| Formula | Space group | System | Method | Mean radial displacement of the defect's first coordination shell (positive outward) [Å] | Largest host-atom relaxation distance [Å] |
|---|---|---|---|---|---|
| monoclinic Mg3NiF8 | P2/m, No. 10 | neutral fluorine vacancy defect (VF) (site 1 of 4), calculated in a cell of 24 atoms | PBEsol | 0.187 | 0.376 |
| cubic MgAg2Al | Fm-3m, No. 225 | neutral silver antisite on the magnesium site (AgMg), calculated in a cell of 32 atoms | PBE | 0.025 | 0.025 |
| SnGe3 | P63mc | neutral Sn vacancy, 32-atom cell | PBEsol | -0.527 | 0.579 |
| cubic GdB6 | Pm-3m, No. 221 | neutral boron vacancy defect (VB), calculated in a cell of 28 atoms | PBEsol | -0.056 | 0.082 |
| monoclinic InCu7O4 | C2/m, No. 12 | neutral oxygen vacancy defect (VO) (3-fold site), calculated in a cell of 24 atoms | r2SCAN | -0.237 | 0.545 |
| orthorhombic ordered Zr0.5Ti0.5Si2 | Amm2, No. 38 | neutral silicon vacancy defect (VSi) (site 3 of 4), calculated in a cell of 54 atoms | PBEsol | -0.027 | 0.108 |
| LaSi2NbO8 | I-4m2 | neutral Si vacancy (site 2 of 2), 36-atom cell | PBEsol | -0.219 | 0.551 |
| monoclinic NbTi3Si3Ge | Pm, No. 6 | neutral silicon antisite on the titanium site (SiTi) (site 3 of 3), calculated in a cell of 32 atoms | PBEsol | 0.013 | 0.259 |